{"compound": "bare Ru(0001)", "system": "reaction [C6H6N]* + Al(iBu)3 → iBu* + [C6H6N]Al(iBu)2* (Al(iBu)3 = triisobutylaluminium) at a full inhibitor layer of aniline (bound by aniline → C6H6N* + ½ H2; 1.9 per nm²), 1.57 nm² cell, gas at 10 Pa", "method": "transition-state theory on r2SCAN+rVV10", "remark": "not checked against measurements; a higher saddle may lie on the way; an unconfirmed saddle; the product can fall back, so it assumes a further step that takes 1 s; with estimated vibrations", "log10 of the net rate per site in s⁻¹, ignoring competing reactions (150 °C)": -6.8, "log10 of the net rate per site in s⁻¹, ignoring competing reactions (250 °C)": -5.5, "log10 of the net rate per site in s⁻¹, ignoring competing reactions (350 °C)": -4.6}
{"compound": "a-Al2O3 (7.2 OH/nm²)", "system": "reaction [C8H19O3P]* + Mo(CO)6 → [C8H19O3P]Mo(CO)5* + CO at a full inhibitor layer of octylphosphonic acid (bound by OctPO3H2 → OctPO3H2*; 4.5 per nm²), surface cell area 1.11 nm², p = 10 Pa", "method": "transition-state theory on rev-vdW-DF2//r2SCAN+rVV10", "remark": "not checked against measurements; from a constrained structure, not a true saddle; one patch of a glass that a learned potential made; the final products' energy is unknown; the reference layer relaxed to a lower form; the slab has a lower form; with estimated vibrations", "log10 of the net rate per site in s⁻¹, ignoring competing reactions (150 °C)": -60.9, "log10 of the net rate per site in s⁻¹, ignoring competing reactions (250 °C)": -49.4, "log10 of the net rate per site in s⁻¹, ignoring competing reactions (350 °C)": -41.5}